According to r²SCAN + a Boltzmann size-effect model, L12 PdCu3 (space group Pm-3m) ((111) top surface, current in that plane and perpendicular to [10-1], single crystal with fully diffuse surfaces) (remark: not checked against measurements; its bulk resistivity comes from a calculation that missed its lab check) has a resistivity at 295 K for a film thickness of 5 nm of 10.5 micro-ohm cm, a resistivity at 295 K for a film thickness of 10 nm of 6.78 micro-ohm cm and a resistivity at 295 K for a film thickness of 20 nm of 4.81 micro-ohm cm.
According to r²SCAN + a Boltzmann size-effect model, IrZr (space group Cmcm) (single-crystalline, (010) top surface, I ∥ [100], specularity parameter p = 0 at all surfaces) (remark: not checked against measurements; its bulk resistivity comes from a calculation that missed its lab check) has a resistivity at 295 K for a film thickness of 5 nm of 10.2 micro-ohm cm, a resistivity at 295 K for a film thickness of 10 nm of 8.88 micro-ohm cm and a resistivity at 295 K for a film thickness of 20 nm of 8.11 micro-ohm cm.
At the r²SCAN + a Boltzmann size-effect model level, ZrSi2 (space group Cmcm) ((111) top surface, current in that plane and perpendicular to [10-1], single crystal with fully diffuse surfaces) (remark: not checked against measurements; its bulk resistivity comes from a calculation that missed its lab check) shows a resistivity at 295 K for a film thickness of 5 nm of 75.0 micro-ohm cm, a resistivity at 295 K for a film thickness of 10 nm of 55.0 micro-ohm cm and a resistivity at 295 K for a film thickness of 20 nm of 43.9 micro-ohm cm.
At the r²SCAN + a Boltzmann size-effect model level, Pd3Ca2Ge (space group R-3m) (J ⟂ [11-20] within the (0001) surface plane, single crystal, Fuchs-Sondheimer-type diffuse surfaces with p = 0) (remark: not checked against measurements; its bulk resistivity comes from a calculation that missed its lab check) shows a resistivity at 295 K for a film thickness of 5 nm of 40.8 micro-ohm cm, a resistivity at 295 K for a film thickness of 10 nm of 30.1 micro-ohm cm and a resistivity at 295 K for a film thickness of 20 nm of 24.0 micro-ohm cm.
At the PBEsol + a Boltzmann size-effect model level, δ-Al3Ni2 (space group P-3m1) (no grain boundaries, completely diffuse surface scattering, orientation average) (remark: not checked against measurements; its bulk resistivity comes from a calculation that missed its lab check) shows a resistivity at 295 K for a film thickness of 5 nm of 17.7 micro-ohm cm, a resistivity at 295 K for a film thickness of 10 nm of 12.0 micro-ohm cm, a resistivity at 295 K for a film thickness of 20 nm of 8.78 micro-ohm cm and a resistivity at 295 K for a film thickness of 50 nm of 6.63 micro-ohm cm.
According to r²SCAN + a Boltzmann size-effect model, PtLa (space group Cmcm) (no grain boundaries, completely diffuse surface scattering, orientation average) (remark: not checked against measurements; its bulk resistivity comes from a calculation that missed its lab check) has a resistivity at 295 K for a film thickness of 5 nm of 31.3 micro-ohm cm, a resistivity at 295 K for a film thickness of 10 nm of 25.3 micro-ohm cm, a resistivity at 295 K for a film thickness of 20 nm of 22.2 micro-ohm cm and a resistivity at 295 K for a film thickness of 50 nm of 20.5 micro-ohm cm.
According to r²SCAN + spin-orbit coupling + a Boltzmann size-effect model, L21 AlScPd2 (no grain boundaries, completely diffuse surface scattering, orientation average) (remark: not checked against measurements; its bulk resistivity comes from a calculation that missed its lab check; the lattice has imaginary phonons at 295 K in one or more functionals) has a resistivity at 295 K for a film thickness of 5 nm of 32.9 micro-ohm cm, a resistivity at 295 K for a film thickness of 10 nm of 27.0 micro-ohm cm, a resistivity at 295 K for a film thickness of 20 nm of 24.2 micro-ohm cm and a resistivity at 295 K for a film thickness of 50 nm of 22.6 micro-ohm cm.
At the r²SCAN + spin-orbit coupling + a Boltzmann size-effect model level, tetragonal Pt2Si (no grain boundaries, completely diffuse surface scattering, orientation average) (remark: not checked against measurements; its bulk resistivity comes from a calculation that missed its lab check) shows a resistivity at 295 K for a film thickness of 5 nm of 18.5 micro-ohm cm, a resistivity at 295 K for a film thickness of 10 nm of 12.5 micro-ohm cm, a resistivity at 295 K for a film thickness of 20 nm of 9.07 micro-ohm cm and a resistivity at 295 K for a film thickness of 50 nm of 6.78 micro-ohm cm.
At the r²SCAN + a Boltzmann size-effect model level, orthorhombic NiSi (space group Pnma) (single-crystalline, (110) top surface, I ∥ [001], specularity parameter p = 0 at all surfaces) (remark: not checked against measurements; its bulk resistivity comes from a calculation that missed its lab check) shows a resistivity at 295 K for a film thickness of 5 nm of 18.5 micro-ohm cm, a resistivity at 295 K for a film thickness of 10 nm of 14.4 micro-ohm cm and a resistivity at 295 K for a film thickness of 20 nm of 12.1 micro-ohm cm.
According to r²SCAN + a Boltzmann size-effect model, SnNi3 (space group P63/mmc) (J ⟂ [-12-10] within the (10-11) surface plane, single crystal, Fuchs-Sondheimer-type diffuse surfaces with p = 0) (remark: not checked against measurements; its bulk resistivity comes from a calculation that missed its lab check) has a resistivity at 295 K for a film thickness of 5 nm of 25.9 micro-ohm cm, a resistivity at 295 K for a film thickness of 10 nm of 19.6 micro-ohm cm and a resistivity at 295 K for a film thickness of 20 nm of 16.0 micro-ohm cm.
At the r²SCAN + a Boltzmann size-effect model level, AlPdLi2 (space group F-43m) (J ⟂ [1-10] within the (110) surface plane, single crystal, Fuchs-Sondheimer-type diffuse surfaces with p = 0) (remark: not checked against measurements; its bulk resistivity comes from a calculation that missed its lab check) shows a resistivity at 295 K for a film thickness of 5 nm of 15.0 micro-ohm cm, a resistivity at 295 K for a film thickness of 10 nm of 11.5 micro-ohm cm and a resistivity at 295 K for a film thickness of 20 nm of 9.49 micro-ohm cm.
According to r²SCAN + a Boltzmann size-effect model, Heusler SnNi2Mg (no grain boundaries, completely diffuse surface scattering, orientation average) (remark: not checked against measurements; its bulk resistivity comes from a calculation that missed its lab check) has a resistivity at 295 K for a film thickness of 5 nm of 17.3 micro-ohm cm, a resistivity at 295 K for a film thickness of 10 nm of 13.2 micro-ohm cm, a resistivity at 295 K for a film thickness of 20 nm of 10.9 micro-ohm cm and a resistivity at 295 K for a film thickness of 50 nm of 9.40 micro-ohm cm.